Calculated properties

transition-state theory on ωB97M-V//r2SCAN+rVV10 gives the reaction C6H15OSi* + H* → C6H16OSi at a full inhibitor layer of butyl(dimethylamino)dimethylsilane (bound by SiMe2(nBu)(NMe2) + H* → SiC6H15* + C2H7N; 2.1 per nm²) on amorphous SiO2 with 4.1 OH per nm² (1.45 nm² cell) (remark: r2SCAN+rVV10 missed its lab check on layers' densities and losses; a higher saddle may lie on the way; an unconfirmed saddle; one patch of a glass that a learned potential made; the saddle covers only part of the step; the slab has a lower form; with estimated vibrations) a log10 of the site-normalised net rate (s⁻¹) at 150 °C, parallel reactions not considered of -15.8, a log10 of the site-normalised net rate (s⁻¹) at 250 °C, parallel reactions not considered of -9.0, a log10 of the site-normalised net rate (s⁻¹) at 350 °C, parallel reactions not considered of -4.5 and a log10 of the site-normalised net rate (s⁻¹) at 450 °C, parallel reactions not considered of -1.4.
ωB97M-V//r2SCAN+rVV10 predicts that 1,3-dimethylimidazol-2-ylidene adsorbed on bare Cu2O(111) (coverage 0.81 × 10¹⁴ cm⁻², molecular state) (remark: at best metastable, as a reacted form is lower in r2SCAN+rVV10) has an energy of adsorption, negative when adsorption is favorable of -2.61 eV.
r2SCAN+rVV10 predicts that a short-circuited thin-film capacitor of (001)-oriented P4mm BaTiO3 contacted by the SrO planes of two SrRuO3(001) electrodes (monodomain ferroelectric of 17 cation planes with TiO2 terminations, biaxially strained by -1%, cubic-perovskite-type SrRuO3 epitaxially strained to it, atomically sharp interfaces, planes counted from the interface with negative bound polarization charge) (remark: not checked against measurements) has a layer-resolved density of states at EF for cation layer 13 of 6.8e-05 per eV per cation, a layer-resolved density of states at EF for cation layer 14 of 1.2e-05 per eV per cation, a layer-resolved density of states at EF for cation layer 15 of 0.0013 per eV per cation, a layer-resolved density of states at EF for cation layer 16 of 0.0010 per eV per cation and a layer-resolved density of states at EF for cation layer 17 of 0.036 per eV per cation.
r2SCAN+rVV10//rev-vdW-DF2 gives the dissociation step *CCCCC → *CCCC + *C on the Al-terminated (110) facet of Al3Ta (remark: the same calculation in rev-vdW-DF2 missed its lab check) an activation barrier relative to the adsorbed reactant of 1.54 eV.
DFT-PBEsol predicts that the point defect Ru(Ga) in wurtzite gallium mononitride (space group P6_3mc) (defect charge of +1) (remark: from a small supercell, whose images affect the defect strongly) has a Ru self-force constant along the softest principal axis of 17.4 eV/Å², a middle eigenvalue of the on-site force-constant matrix of Ru of 20.5 eV/Å² and a largest eigenvalue of the on-site force-constant matrix of Ru of 20.5 eV/Å².
LAK on r2SCAN geometries gives an O atom (bonded to 1 In, 1 Ga and 2 Zn; 2.82 Å from the defect) at an O vacancy (charge 0; the missing O was bonded to 1 In, 1 Ga and 1 Zn; nearest metals Zn at 1.5 Å, Ga at 1.7 Å, In at 2.7 Å, Zn at 3.2 Å and Zn at 3.4 Å) in In-Ga-Zn oxide (amorphous, 5:1:6 metal atomic ratio) (remark: such values missed their lab check; a learned potential made the glass; it may ionize in a larger cell) a C_Q (e²qQ/h) of ¹⁷O of 2.40 MHz.
r2SCAN+rVV10 predicts that Ga-doped rocksalt Zn0.67Mg0.33O with Ga on 12.5% of cation sites and charge-compensating cation vacancies on 6.25% (cell and ions relaxed to zero stress, single Zn23Mg16Ga6O48 SQS cell) (remark: this method missed its lab check) has an E − Ewz of -53.7 meV per formula unit.
r2SCAN+rVV10//rev-vdW-DF2 predicts that Ta(HN(CH3)2)(NH)* dissociation to Ta(NH)* + HN(CH3)2* on ε-TaN(10-11) (N-terminated) (remark: this method puts whole depositions too far uphill) has an energy of reaction with all species adsorbed separately of -0.18 eV.